Computed values

* orthorhombic Li17MnN6 in Pmmm, element: Mn: r²SCAN+U+V mean U by linear response in r2SCAN 6.40 eV, mean V to the ligands by linear response in r2SCAN 0.69 eV